Calculated properties

ωB97M-V//ωB97X-D3(BJ) run on gas-phase dissociation Mg(NEt2)(OH) → Mg(NEt2) + OH (remark: not checked against measurements) finished: D_0 = 4.79 eV
CCSD(T)//ωB97X-D3(BJ) run on gas-phase bond fission of W(O)H2 yielding W(O)H + H (remark: not checked against measurements; some of this molecule's thresholds have a large triples correction) finished: D_0 = 3.31 eV
r2SCAN-D4//ωB97X-D3(BJ) run on gas-phase bond fission of PClBr2 yielding PClBr + Br (remark: not checked against measurements) finished: D_0 = 2.60 eV
PBE0-D3(BJ)//ωB97X-D3(BJ) run on the gas-phase dissociation F3NO → NF3 + O (remark: not checked against measurements) finished: D_0 = 3.07 eV
ωB97M-V//ωB97X-D3(BJ) run on cleavage of the CF2CFO–CF3 bond in gas-phase C2F5COF, parent molecule: pentafluoropropionyl fluoride (remark: not checked against measurements) finished: D_0 = 3.61 eV
B2GP-PLYP-D3(BJ)//ωB97X-D3(BJ) run on gas-phase dissociation WCp2H2 → WCp2H + H (remark: not checked against measurements) finished: D_0 = 3.13 eV
B2GP-PLYP-D3(BJ)//ωB97X-D3(BJ) run on gas-phase bond fission of InH2 yielding InH + H (remark: not checked against measurements) finished: D_0 = 1.30 eV
B2GP-PLYP-D3(BJ)//ωB97X-D3(BJ) run on gas-phase dissociation Ru(CO)(CNMe) → Ru(CNMe) + CO, CNMe: methyl isocyanide (remark: not checked against measurements; a ground state's spin is unsure) finished: D_0 = 2.34 eV
PBE0-D3(BJ)//ωB97X-D3(BJ) run on the gas-phase dissociation InCl(NEt2) → In(NEt2) + Cl (remark: not checked against measurements) finished: D_0 = 2.53 eV
CCSD(T)//ωB97X-D3(BJ) run on gas-phase dissociation GaMeI2 → GaI2 + CH3 (remark: not checked against measurements) finished: D_0 = 3.01 eV
CCSD(T)//ωB97X-D3(BJ) run on the gas-phase dissociation GeHMe2Cl → GeHMe2 + Cl (remark: not checked against measurements) finished: D_0 = 4.38 eV
r2SCAN-D4//ωB97X-D3(BJ) run on gas-phase dissociation GeH3(iBu) → GeH2(iBu) + H (remark: not checked against measurements) finished: D_0 = 3.45 eV